Simulation summary

Calculations on the band of the antisymmetric deformation of SiH3 bonded to Ge (mixed with the antisymmetric deformation of SiH3 bonded to Si; 2 modes per cell) at the reacting site after the step Si2H6(g) → SiH3* + SiH3* (at neighbouring atoms of two dimers in one row (bare Si and bare Ge)) on Si(001)-(2×1) slab with the remaining surface sites passivated by hydrogen (2.4 nm² cell) with rev-vdW-DF2 (remark: not checked against measurements; the product may have lower forms) yield an infrared band strength per cell for out-of-plane polarisation of 1.8 km/mol.

Calculations on the band of the Si-O stretch of OH bonded to Si (mixed with the motion of the slab's own bonds; the higher in wavenumber of 2 such; one mode per cell) at the reacting site before the step O-H* + Si2Cl6 → O-Si(SiCl3)Cl2* + HCl (SiCl3 = trichlorosilyl) on amorphous SiO<sub>2</sub> surface model (OH coverage = 4.1 nm⁻²) (1.5 nm² cell) with r2SCAN+rVV10 (remark: not checked against measurements; one small patch, and a learned potential made the glass) yield an infrared band strength per cell for out-of-plane polarisation of 59 km/mol.

Calculations on the band of the antisymmetric C-H stretch of CH3 bonded to N (mixed with the symmetric C-H stretch of CH3 bonded to C; the lower in wavenumber of 2 such; 2 modes per cell) at the reacting site after the step Hf(NEtMe)4 → Hf(NEtMe)3* + NEtMe* on clean β-Si<sub>3</sub>N<sub>4</sub>(0001) slab (1.5 nm² cell) with PBEsol (remark: not checked against measurements; the product may have lower forms) yield an infrared band strength per cell for out-of-plane polarisation of 0.2 km/mol.